MnPdP (space group P4/nmm), (100)-oriented surface, 7.3 Å thick film
functional: r²SCAN
magnetization M: 1.09 μB/atom

Cs₂CrF₆ (space group Fm-3m), (110)-oriented surface, 6.3 Å thick film
functional: BLYP
magnetization M: 0.22 μB/atom

Ta₂MoMn (space group P4/mmm), (110)-oriented surface, 6.6 Å thick film
functional: HSE06
magnetization M: 0.62 μB/atom

Nb2Co3Cu (space group Ama2), (010) surface, 8.2 Å film
functional: r²SCAN
magnetization M: 0.92 μB/atom